First-principles data

LT-TiPtGe, point defect Lu_Pt, doped with 6.25% lutetium | HLE16 (remark: doubtful: the cell's symmetry or starting geometry may have kept it from a lower structure) | net spin magnetisation per cell: 3.001 μ_B | largest atomic spin magnetic moment: 1.542 μ_B
ordered InAs0.875Sb0.125 in P-4m2, point defect Ti_In (next to 3 As and 1 Sb), 1 out of 16 | r²SCAN+D3(BJ)-ATM | net spin magnetisation per cell: 0.926 μ_B | largest atomic spin magnetic moment: 0.813 μ_B
FeBi2HfO6 in P21/c, point defect Sn_Bi, 1 out of 8 | DFT (PBEsol) | net spin magnetisation per cell: 17 μ_B | largest atomic spin magnetic moment: 3.585 μ_B
BaMnZnSe3 in Cmcm | DFT (PBEsol) | net spin magnetisation per cell: 30 μ_B | largest atomic spin magnetic moment: 4.428 μ_B
CsBeBr3 in C2/m, point defect Te_Br (5-fold site), 1 out of 24 | DFT (PBEsol) | net spin magnetisation per cell: 1 μ_B | largest atomic spin magnetic moment: 0.347 μ_B
Mg3MnN3 in P3, neutral point defect Mg_Mn, periodic cell with 42 atoms | DFT (PBEsol) | net spin magnetisation per cell: 1 μ_B | largest atomic spin magnetic moment: 1.531 μ_B
Gd2O3 in Ia-3, Hf substituting for Gd (site 1 of 2), 1 in 16 | HSE06 hybrid DFT (remark: doubtful) | net spin magnetisation per cell: 104.5 μ_B | largest atomic spin magnetic moment: 6.839 μ_B
LaZn3N3 in P63/mmc, neutral point defect V_N (3-fold site), periodic cell with 42 atoms | DD-RSH-CAM (remark: doubtful) | net spin magnetisation per cell: 0.500 μ_B | largest atomic spin magnetic moment: 0.068 μ_B